r²SCAN+rVV10 gives SnCu$_2$Mg$_2$Ge (P$\bar{4}$m2) an elastic shear modulus of 38 GPa and a modulus of elasticity in tension of 99 GPa.
r²SCAN gives ScCu$_4$La$_3$O$_8$ (P6$_3$/mmc) an elastic shear modulus of 29 GPa and a modulus of elasticity in tension of 81 GPa.
r²SCAN+rVV10 predicts that CuCsTeS$_3$ (P2$_1$3) has an elastic shear modulus of 7 GPa and a modulus of elasticity in tension of 19 GPa.
r²SCAN gives CoIr4 (I4/m) an elastic shear modulus of 199 GPa and a modulus of elasticity in tension of 498 GPa.
r²SCAN gives AuBe$_4$Cu$_9$Si$_4$B$_2$S$_{20}$ (I$\bar{4}$) an elastic shear modulus of 47 GPa and a modulus of elasticity in tension of 122 GPa.
r²SCAN predicts that WV$_7$O$_{16}$ (Fmmm) has an elastic shear modulus of 115 GPa and a modulus of elasticity in tension of 296 GPa.
r²SCAN predicts that Ag$_3$CuMg$_4$Sb$_4$ (P$\bar{4}$3m) has an elastic shear modulus of 27 GPa and a modulus of elasticity in tension of 72 GPa.
r²SCAN+rVV10 predicts that Sc7InSn4Se16 (R3m) has an elastic shear modulus of 19 GPa and a modulus of elasticity in tension of 49 GPa.
r²SCAN gives Ni$_2$V$_3$SiO (Fd$\bar{3}$m) an elastic shear modulus of 139 GPa and a modulus of elasticity in tension of 339 GPa.
r²SCAN predicts that wurtzite lithium bromide has an elastic shear modulus of 7 GPa and a modulus of elasticity in tension of 19 GPa. In the lab, LiBr (NaCl structure, Fm-3m) shows a shear modulus of 15.02 GPa (polycrystal, 298 K, Voigt-Reuss-Hill average of single-crystal constants, from single-crystal elastic constants) and a Young's modulus of 37.67 GPa (polycrystal, 298 K, Voigt-Reuss-Hill average of single-crystal constants, from single-crystal elastic constants).
r²SCAN predicts that WHfCs$_2$B$_2$O$_9$ (P2$_1$2$_1$2$_1$) has an elastic shear modulus of 23 GPa and a modulus of elasticity in tension of 55 GPa.
r²SCAN gives SnHgRa$_2$ (Pmma) an elastic shear modulus of 9 GPa and a modulus of elasticity in tension of 23 GPa.
r²SCAN predicts that W$_2$Ta$_3$B$_5$ (C2/c) has an elastic shear modulus of 218 GPa and a modulus of elasticity in tension of 534 GPa.
r²SCAN predicts that HfCeAsO$_6$ (P312) has an elastic shear modulus of 62 GPa and a modulus of elasticity in tension of 164 GPa.
r²SCAN predicts that TaSn$_2$Pb$_4$SbO$_{13}$ (P2$_1$) has an elastic shear modulus of 74 GPa and a modulus of elasticity in tension of 188 GPa.
r²SCAN gives Si3N4 (C2/m) an elastic shear modulus of 100 GPa and a modulus of elasticity in tension of 250 GPa. Experimentally, Si3N4 (hexagonal) has a Young's modulus of 304 GPa. Experimentally, Si3N4 (phase not stated) has a shear modulus of 123 GPa (ceramic, hot-pressed).
r²SCAN gives magnesium hafnate (R3c) an elastic shear modulus of 98 GPa and a modulus of elasticity in tension of 247 GPa.
r²SCAN+rVV10 gives Cu7Ni2Te12 (P-31m) an elastic shear modulus of 24 GPa and a modulus of elasticity in tension of 65 GPa.
r²SCAN gives CrV$_4$C$_4$ (I4/m) an elastic shear modulus of 169 GPa and a modulus of elasticity in tension of 404 GPa.
r²SCAN predicts that silica (C2/m) has an elastic shear modulus of 55 GPa and a modulus of elasticity in tension of 135 GPa. As measured, SiO2 (amorphous, fused quartz) has a shear modulus of 31.2 GPa (298 K) and a Young's modulus of 73 GPa.
GGA-PBEsol gives Al$_2$VTi$_3$N$_2$ (P3m1) an elastic shear modulus of 128 GPa and a modulus of elasticity in tension of 308 GPa.
r²SCAN gives Be$_2$Pt$_2$Ba (I4/mmm) an elastic shear modulus of 42 GPa and a modulus of elasticity in tension of 104 GPa.
r²SCAN+rVV10 gives CdZn3Sb8 (P21) an elastic shear modulus of 22 GPa and a modulus of elasticity in tension of 57 GPa.
r²SCAN+rVV10 predicts that Ga$_{12}$CdAg$_2$Te$_{20}$ (R3) has an elastic shear modulus of 14 GPa and a modulus of elasticity in tension of 36 GPa.